Calculated properties

ZrTe2 in R-3m, +1% biaxial strain in the (0001) plane
functional: BEEF-vdW
atomic volume: 34.2 Å³ per atom

tetragonal Mo2RuNi in P4/mmm
functional: PET-OMat-S (machine-learned potential)
second-order elastic constant C44: 159.2 GPa
ν (Hill average): 0.313
aggregate compressional wave velocity V_P: 6.220 km s⁻¹
v_t (polycrystal): 3.243 km s⁻¹
Debye temperature (elastic): 449.1 K

tetragonal K2TlVSe4 in I-42m, under uniaxial strain of -1% in the [001] direction
functional: DFT-PBEsol
strain energy: 0.527 meV atom⁻¹
longitudinal stress in uniaxial tension (+) or compression (−): -0.580 GPa

rhombohedral LaRhH6 in R-3m
functional: DFT (r2SCAN)
remark: doubtful
electron band mass: 0.58 mₑ

rhombohedral GeSe2 (germanium(IV) selenide) in R-3m
functional: rVV10
remark: without LO-TO splitting
highest Γ-point phonon frequency: 245 cm^-1

CsRbAuBr in F-43m
functional: hybrid DFT (HSE06)
heat of formation: -1.05 eV per atom

tetragonal CsKTeBr4I2 in I-4m2
functional: DFT-PBEsol
average ε_∞: 4.829
long-wavelength index of refraction (isotropic average): 2.197

monoclinic In4Al2AsPSb4 in C2, at 2 GPa
functional: DFT-PBEsol
theoretical lowest direct band-gap energy E_dir: 0.198 eV

hexagonal ScAlCO in P63mc
functional: DFT (r2SCAN)
theoretical lowest direct band-gap energy E_dir: 2.670 eV

tetragonal Sc4PtIr3 in I4/mmm
functional: DFT-PBEsol
frequency of the lowest Γ-point optical mode (negative values denote imaginary frequencies): 88.82 cm^-1
ρ_ab (phonon-limited, 300 K): 13.01 uOhm cm
ρ_ph(300 K) along c: 3.753 uOhm cm
electron-phonon coupling parameter: 0.159
electron MFP at 300 K: 20.57 nm

LiTl2AlF6 in Fm-3m
functional: DFT-PBEsol
theoretical E_g: 4.23 eV

Ir3Pd3Ge2Si in Amm2
functional: DFT-PBEsol
frequency of the lowest Γ-point optical mode (negative values denote imaginary frequencies): 38.60 cm^-1

cubic AuCu4Sn in F-43m
functional: DFT-PBEsol
frequency of the lowest Γ-point optical mode (negative values denote imaginary frequencies): 48.64 cm^-1

cubic PdCuGa2 in Fm-3m
functional: sX-LDA
theoretical E_g: 0.00 eV

hexagonal Mg2TaAlB8 in P6/mmm
functional: SevenNet-l3i5 (machine-learned potential)
second-order elastic constant C44: 8.33 GPa
ν (Hill average): 0.332
aggregate compressional wave velocity V_P: 6.681 km s⁻¹
v_t (polycrystal): 3.352 km s⁻¹
Debye temperature (elastic): 534.3 K

Ga2AlInP4 in Cm
functional: GW (G₀W₀@r²SCAN)
theoretical E_g: 1.26 eV

PdRuF6 in R-3, +0.5% biaxial strain in the (0001) plane
functional: DFT-PBEsol
remark: doubtful: two programs disagree under PBEsol
total magnetic moment per atom: 0.00 μ_B/atom

orthorhombic Zn2N in Pnnm
functional: BLYP
mean density of states in a window of roughly ±0.2 eV centred on E_F: 0.366 states/eV per atom

monoclinic PbMg4Te3Se2 in C2/m
functional: PET-MAD-S 1.6 (machine-learned potential)
frequency of the lowest Γ-point optical mode (negative values denote imaginary frequencies): 54.01 cm^-1

copper(II) molybdate-III, under biaxial strain of -4.5% in the (010) plane
functional: PET-OMat-S (machine-learned potential)
remark: not the ground state; without LO-TO splitting
highest Γ-point phonon frequency: 819 cm^-1

Hf4CO3 in Pm-3m
functional: hybrid DFT (HSE06)
remark: without LO-TO splitting
highest Γ-point phonon frequency: 570 cm^-1

orthorhombic MgCdSeS in Pmm2, under biaxial strain of -1.5% in the (001) plane
functional: hybrid DFT (HSE06)
theoretical E_g: 1.60 eV

cubic Mo3Cr in Pm-3n
functional: DFT-PBEsol
atomic volume: 14.5 Å³ per atom

tetragonal BaCd2AgZn in I4mm
functional: hybrid DFT (HSE06)
mean density of states in a window of roughly ±0.2 eV centred on E_F: 0.556 states/eV per atom